formula, symmetry, case, theory, result
Ni₂Ti, Cmcm, "uniaxially strained by +2% along [010], zero transverse strain", DFT-HSE06, strain energy 3.810 meV/atom; σ_uniaxial (tensile > 0) 4.809 GPa
8H-zinc(II) sulfide, -, -0.8% isotropic strain within the (112̄0) plane, DFT-r2SCAN, strain energy 1.094 meV/atom; average in-plane stress (tensile positive) -1.120 GPa
Mg4SSe2Te, P-4m2, "+1.6% uniaxial strain along [110], other dimensions held", DFT-PBEsol, strain energy 1.293 meV/atom; σ_uniaxial (tensile > 0) 0.964 GPa
HgTe, F-43m, -1% uniaxial strain along [111], PET-OMAD-S+D3(BJ) (machine-learned potential), strain energy 0.420 meV/atom; σ_uniaxial (tensile > 0) -0.401 GPa
AgC₂K, P4/mmm, "ε_biax = -2.25% in the (110) plane, all other strains zero", rMS-RPBEl, strain energy 13.40 meV/atom; average in-plane stress (tensile positive) -3.757 GPa
β-magnesium silver antimonide, -, +2.25% isotropic strain within the (100) plane, CHGNet 0.3.0 (machine-learned potential), strain energy 2.851 meV/atom; average in-plane stress (tensile positive) 0.863 GPa
Ag₂BaS₂Se₂Sn, C2, -2% isotropic strain within the (001) plane, DFT-PBEsol, strain energy 3.250 meV/atom; average in-plane stress (tensile positive) -1.029 GPa
AlBN₂, Pm, +2% uniaxial strain parallel to [100], r2SCAN+rVV10, strain energy 2.645 meV/atom; σ_uniaxial (tensile > 0) 4.417 GPa
ordered Mg₀.₂Hg₀.₈Se₀.₈Te₀.₂, I4̄m2, "ε_biax = +3.6% in the (001) plane, all other strains zero", DFT-PBEsol, strain energy 22.74 meV/atom; average in-plane stress (tensile positive) 3.181 GPa
O₉Se₄, R3̄, -3% isotropic strain within the (0001) plane, vdW-DF3-opt1, strain energy 14.68 meV/atom; average in-plane stress (tensile positive) -6.642 GPa
Al₂As₃In, Imm2, -2.4% isotropic strain within the (001) plane, PET-MAD-S 1.6 (machine-learned potential), strain energy 8.613 meV/atom; average in-plane stress (tensile positive) -2.404 GPa
ordered HgGe₀.₅Si₀.₅As₂, I4̄, -1% uniaxial strain parallel to [001], DFT-r2SCAN, strain energy 0.388 meV/atom; σ_uniaxial (tensile > 0) -0.497 GPa
2H-gold, -, +0.5% uniaxial strain parallel to [112̄0], EAM (force field), strain energy 0.117 meV/atom; σ_uniaxial (tensile > 0) 0.436 GPa
As₄IrNiRu₂Sr₂, C222, -1.2% isotropic strain within the (010) plane, PET-OMat-S (machine-learned potential), strain energy 2.231 meV/atom; average in-plane stress (tensile positive) -1.512 GPa
1T-HfSe2, P-3m1, "+1.5% biaxial strain in the (0001) plane, other dimensions held", r2SCAN+D3(BJ), strain energy 5.026 meV/atom; average in-plane stress (tensile positive) 2.162 GPa
GaIn₅S₃Se₃, P3m1, +2.25% isotropic strain within the (0001) plane, DFT (LDA), strain energy 7.422 meV/atom; average in-plane stress (tensile positive) 1.966 GPa
Ga2AlPAs2, P3m1, "+1.5% biaxial strain in the (0001) plane, other dimensions held", PET-OMat-S (machine-learned potential), strain energy 5.316 meV/atom; average in-plane stress (tensile positive) 2.398 GPa
AgBaP, P6̄m2, -4.5% uniaxial strain parallel to [0001], DFT-r2SCAN, strain energy 15.28 meV/atom; σ_uniaxial (tensile > 0) -4.052 GPa
As₂In₂KORb, Cm, +1.5% [010]/[100] shear strain, r2SCAN+rVV10, strain energy 0.389 meV/atom; shear stress 0.318 GPa
AlPbO3, P-31m, -1% uniaxial strain along [11-20], DFT-r2SCAN, strain energy 0.820 meV/atom; σ_uniaxial (tensile > 0) -1.750 GPa
anatase-type zirconium oxide, -, -1.2% isotropic strain within the (110) plane, PET-OMat-S (machine-learned potential), strain energy 2.299 meV/atom; average in-plane stress (tensile positive) -2.121 GPa
AlLaTe₂, Pm, -3.6% uniaxial strain parallel to [001], DFT-PBEsol, strain energy 12.07 meV/atom; σ_uniaxial (tensile > 0) -3.872 GPa
ordered Mg₀.₄Cd₀.₆S, R3m, +0.75% isotropic strain within the (0001) plane, DFT-PBEsol, strain energy 0.838 meV/atom; average in-plane stress (tensile positive) 0.749 GPa
silver(I) dicyanamide (AgC₂N₃), Pnma, -3% uniaxial strain parallel to [001], DFT-PBEsol, strain energy 0.342 meV/atom; σ_uniaxial (tensile > 0) -0.255 GPa